compound & system & method & remark & result \\
\hline
amorphous mixed oxide of indium, gallium and zinc in the atomic proportions 2:1:3 & Zn atom (bonded to 4 O; 3.43 Å from the defect) at interstitial H (charge -1; as a hydroxyl; nearest metals Zn at 2.3 Å, In at 2.5 Å, Zn at 2.6 Å, In at 2.8 Å and In at 2.8 Å) & LAK on r2SCAN geometries & such values missed their lab check; a learned potential made the glass; it may ionize in a larger cell; metals trap two of the electrons, and in HSE06 such forms are almost never as stable as charge +1 & C_Q(⁶⁷Zn) 12.7 MHz \\
amorphous mixed oxide of indium, gallium and zinc in the atomic proportions 1:1:2 & Zn atom (bonded to 5 O; to 4 O without the defect; 2.45 Å from the defect) at an O vacancy with one H 4.8 Å away (charge -1; as H on metal; the missing O was bonded to 1 In and 2 Zn; the metals nearest to the vacant site are In at 1.4 Å, Zn at 2.0 Å, Zn at 2.5 Å, Zn at 3.1 Å and Zn at 3.3 Å) & LAK on r2SCAN geometries & such values missed their lab check; a learned potential made the glass; metals trap two of the electrons, and in HSE06 such forms are almost never as stable as charge +1 & C_Q(⁶⁷Zn) 32.4 MHz \\
amorphous In-Zn-O with In:Zn = 2:1 & Zn atom (bonded to 4 O; 3.75 Å from the defect) at two interstitial H from a split H2 (charge 0; as one H on metal and a hydroxyl; the metals nearest to either H are Zn at 1.7 Å, In at 2.1 Å, In at 2.6 Å, In at 2.8 Å and In at 2.9 Å) & LAK on r2SCAN geometries & such values missed their lab check; a learned potential made the glass & C_Q(⁶⁷Zn) 21.1 MHz \\
amorphous mixed oxide of indium, gallium and zinc in the atomic proportions 1:3:6 & Zn atom (bonded to 4 O; 3.13 Å from the defect) at an O vacancy holding one H (charge +1; as H on metal; the missing O was bonded to 2 Ga and 1 Zn; nearest metals Ga at 1.8 Å, Ga at 1.8 Å, Zn at 2.6 Å, Zn at 3.2 Å and Ga at 3.4 Å) & HSE06 on r2SCAN geometries & such values missed their lab check; a learned potential made the glass & C_Q(⁶⁷Zn) -28.8 MHz \\
amorphous Ga-Zn-O with Ga:Zn = 1:1 & Zn atom (bonded to 4 O at 1.97 to 2.12 Å), defect-free, quenched sample 8 & r2SCAN & such values missed their lab check; a learned potential made the glass; the sign means little, as η is near 1 & C_Q(⁶⁷Zn) 19.2 MHz; electric field gradient asymmetry parameter 0.91 \\
amorphous Ga-Zn-O with Ga:Zn = 2:1 & Zn atom (bonded to 4 O at 1.94 to 2.03 Å), defect-free, quenched sample 5 & HSE06 on r2SCAN geometries & such values missed their lab check; a learned potential made the glass & C_Q(⁶⁷Zn) 11.2 MHz \\
amorphous Ga-Zn-O with Ga:Zn = 1:2 & Zn atom (bonded to 4 O at 1.88 to 2.10 Å) (the lower in coupling of 2 such), defect-free, quenched sample 7 & HSE06 on r2SCAN geometries & such values missed their lab check; a learned potential made the glass & C_Q(⁶⁷Zn) 22.1 MHz \\
amorphous Ga-Zn oxide (Ga:Zn = 1:5) & Zn atom (bonded to 4 O; 3.79 Å from the defect) at an O vacancy (charge 0; the missing O was bonded to 1 Ga and 2 Zn; nearest metals Zn at 1.6 Å, Zn at 1.6 Å, Ga at 1.6 Å, Zn at 3.2 Å and Zn at 3.4 Å) & r2SCAN & such values missed their lab check; a learned potential made the glass & C_Q(⁶⁷Zn) -15.7 MHz; electric field gradient asymmetry parameter 0.17 \\
amorphous mixed oxide of indium, gallium and zinc in the atomic proportions 3:2:1 & Zn atom (bonded to 5 O; 3.56 Å from the defect) at interstitial H (charge +1; as a hydroxyl; nearest metals Ga at 2.5 Å, In at 2.6 Å, In at 2.8 Å, In at 3.1 Å and In at 3.3 Å) & r2SCAN & such values missed their lab check; a learned potential made the glass & C_Q(⁶⁷Zn) -6.7 MHz; electric field gradient asymmetry parameter 0.78 \\
amorphous In-Zn-O with In:Zn = 1:5 & Zn atom (with a share of the trapped electrons; neighbours O at 1.95 and 2.00 Å; nearest metal Zn at 2.37 Å; 4.43 Å from the defect) at interstitial H (charge -1; as a hydroxyl; nearest metals Zn at 2.4 Å, Zn at 2.5 Å, Zn at 2.7 Å, Zn at 2.8 Å and Zn at 2.8 Å) & HSE06 on r2SCAN geometries & such values missed their lab check; a learned potential made the glass; it may ionize in a larger cell; metals trap two of the electrons, and in HSE06 such forms are almost never as stable as charge +1 & C_Q(⁶⁷Zn) 42.3 MHz; electric field gradient asymmetry parameter 0.41 \\
amorphous mixed oxide of indium, gallium and zinc in the atomic proportions 1:3:2 & Zn atom (bonded to 5 O; to 4 O without the defect; 2.52 Å from the defect) at interstitial H (charge -1; as a hydroxyl; nearest metals Ga at 2.3 Å, Zn at 2.5 Å, Zn at 3.0 Å, In at 3.2 Å and Zn at 3.4 Å) & HSE06 on r2SCAN geometries & such values missed their lab check; a learned potential made the glass; metals trap two of the electrons, and in HSE06 such forms are almost never as stable as charge +1 & C_Q(⁶⁷Zn) 30.1 MHz \\
amorphous In-Zn-O with In:Zn = 1:3 & Zn atom (bonded to 5 O; 3.70 Å from the defect) at an O vacancy with one H 3.9 Å away (charge -1; as H on metal; the missing O was bonded to 1 In and 3 Zn; the metals nearest to the vacant site are Zn at 1.5 Å, Zn at 1.7 Å, Zn at 1.8 Å, Zn at 2.6 Å and Zn at 2.9 Å) & r2SCAN & such values missed their lab check; a learned potential made the glass; metals trap two of the electrons, and in HSE06 such forms are almost never as stable as charge +1 & C_Q(⁶⁷Zn) 18.0 MHz; electric field gradient asymmetry parameter 0.64 \\
amorphous mixed oxide of indium, gallium and zinc in the atomic proportions 5:1:6 & Zn atom (bonded to 4 O; 2.43 Å from the defect) at interstitial H (charge +1; as a hydroxyl; nearest metals Zn at 2.4 Å, Zn at 2.4 Å, In at 2.6 Å, Ga at 2.7 Å and In at 2.9 Å) & r2SCAN & such values missed their lab check; a learned potential made the glass; the sign means little, as η is near 1 & C_Q(⁶⁷Zn) 13.4 MHz; electric field gradient asymmetry parameter 0.92 \\
amorphous In-Ga-Zn oxide (In:Ga:Zn = 3:1:1) & Zn atom (bonded to 4 O; 3.81 Å from the defect) at an O vacancy (charge 0; the missing O was bonded to 4 In; nearest metals In at 1.8 Å, In at 1.9 Å, In at 2.3 Å, In at 2.8 Å and Zn at 3.8 Å) & r2SCAN & such values missed their lab check; a learned potential made the glass; the structure isn't a minimum in HSE06; includes a lasting rearrangement of the glass & C_Q(⁶⁷Zn) 11.4 MHz; electric field gradient asymmetry parameter 0.39 \\
amorphous mixed oxide of indium, gallium and zinc in the atomic proportions 2:3:1 & Zn atom (bonded to 4 O at 1.89 to 2.30 Å), defect-free, quenched sample 5 & HSE06 on r2SCAN geometries & such values missed their lab check; a learned potential made the glass & C_Q(⁶⁷Zn) 32.7 MHz \\
amorphous In-Zn-O with In:Zn = 1:1 & Zn atom (bonded to 4 O; 3.51 Å from the defect) at an O vacancy with one H 2.2 Å away (charge -1; as H on metal; the missing O was bonded to 2 In and 1 Zn; the metals nearest to the vacant site are Zn at 1.7 Å, In at 1.7 Å, In at 1.9 Å, Zn at 3.1 Å and Zn at 3.5 Å) & HSE06 on r2SCAN geometries & such values missed their lab check; a learned potential made the glass; it may ionize in a larger cell; metals trap two of the electrons, and in HSE06 such forms are almost never as stable as charge +1 & C_Q(⁶⁷Zn) 21.1 MHz \\
amorphous In-Zn-O with In:Zn = 1:2 & Zn atom (bonded to 4 O; 3.86 Å from the defect) at interstitial H (charge -1; as H on metal; nearest metals Zn at 1.6 Å, In at 1.8 Å, Zn at 2.3 Å, Zn at 3.3 Å and In at 3.4 Å) & r2SCAN & such values missed their lab check; a learned potential made the glass; usually not the lowest form at this charge; the sign means little, as η is near 1 & C_Q(⁶⁷Zn) -19.8 MHz; electric field gradient asymmetry parameter 0.90 \\
a-InGaZnO4 (cooling rate 270 K/ps) & Zn atom (bonded to 4 O; 2.65 Å from the defect) at interstitial H (charge -1; as a hydroxyl; nearest metals In at 2.4 Å, In at 2.6 Å, Zn at 2.6 Å, Zn at 2.8 Å and Ga at 2.9 Å) & HSE06 on r2SCAN geometries & such values missed their lab check; a learned potential made the glass; it may ionize in a larger cell; metals trap two of the electrons, and in HSE06 such forms are almost never as stable as charge +1; includes a lasting rearrangement of the glass; the sign means little, as η is near 1 & C_Q(⁶⁷Zn) -26.4 MHz \\